Calculated properties

r²SCAN predicts that Y2CoS (space group #63) has an elastic constant C11 of 144 GPa, an elastic constant C12 of 47.1 GPa, an elastic constant C13 of 68.7 GPa, an elastic constant C22 of 128 GPa, an elastic constant C23 of 42.2 GPa and an elastic constant C33 of 150 GPa.
r2SCAN+U predicts that CaMoF5 (space group #15) has an elastic constant C44 of 26.1 GPa, an elastic constant C55 of 56.4 GPa, an elastic constant C66 of 10.8 GPa, an elastic constant C15 of 61.4 GPa, an elastic constant C25 of -20.6 GPa and an elastic constant C35 of -20.7 GPa.
r²SCAN gives Zr4BiAs2P (space group #187) an elastic constant C11 of 178 GPa, an elastic constant C12 of 78.2 GPa, an elastic constant C13 of 90.8 GPa, an elastic constant C33 of 198 GPa and an elastic constant C44 of 105 GPa.
r²SCAN gives Ba2LaZrO6 (space group #12) an elastic constant C46 of -7.4 GPa.
r²SCAN gives Fe2Te3S (space group #6) an elastic constant C46 of 9.4 GPa.
r²SCAN predicts that SrMg2Zn2 (space group I4/mmm) has an elastic constant C11 of 48.5 GPa, an elastic constant C12 of 38.1 GPa, an elastic constant C13 of 30.7 GPa, an elastic constant C33 of 66.8 GPa, an elastic constant C44 of 29.9 GPa and an elastic constant C66 of 32.8 GPa.
r²SCAN gives La2PtAu3 (space group Pmm2) (remark: elastically unstable) an elastic constant C44 of 9.1 GPa, an elastic constant C55 of -7.4 GPa and an elastic constant C66 of 32.1 GPa.
r²SCAN gives La3TiP5 (space group #193) an elastic constant C11 of 136 GPa, an elastic constant C12 of 54.2 GPa, an elastic constant C13 of 51.5 GPa, an elastic constant C33 of 127 GPa and an elastic constant C44 of 52.9 GPa.
r²SCAN predicts that RbC3O3N7 (space group #29) has an elastic constant C11 of 29.4 GPa, an elastic constant C12 of 10.3 GPa, an elastic constant C13 of 12.0 GPa, an elastic constant C22 of 22.8 GPa, an elastic constant C23 of 12.6 GPa and an elastic constant C33 of 22.7 GPa.
r²SCAN predicts that La2Al3Ge4 (space group Cmce) has an elastic constant C44 of 58.2 GPa, an elastic constant C55 of 45.4 GPa and an elastic constant C66 of 42.5 GPa.
r²SCAN gives AgPO3 (space group #62) an elastic constant C44 of 0.8 GPa, an elastic constant C55 of 25.1 GPa and an elastic constant C66 of 3.8 GPa.
r²SCAN gives CaC2-III an elastic constant C46 of -1.1 GPa.
r²SCAN gives Hf4FeCu3 (space group #47) an elastic constant C11 of 195 GPa, an elastic constant C12 of 110 GPa, an elastic constant C13 of 107 GPa, an elastic constant C22 of 202 GPa, an elastic constant C23 of 98.1 GPa and an elastic constant C33 of 209 GPa.
r2SCAN+rVV10 predicts that Hg3Se2Br2 (space group #12) has an elastic constant C44 of 13.2 GPa, an elastic constant C55 of 11.7 GPa, an elastic constant C66 of 10.8 GPa, an elastic constant C15 of 0.0 GPa, an elastic constant C25 of 0.7 GPa and an elastic constant C35 of 1.3 GPa.
r²SCAN predicts that YAg3Zn2 (space group #194) has an elastic constant C11 of 137 GPa, an elastic constant C12 of 85.4 GPa, an elastic constant C13 of 58.3 GPa, an elastic constant C33 of 94.8 GPa and an elastic constant C44 of 23.5 GPa.
r2SCAN+U gives Li6VCl8 (space group #225) an elastic constant C11 of 53.6 GPa, an elastic constant C12 of 19.3 GPa and an elastic constant C44 of 22.8 GPa.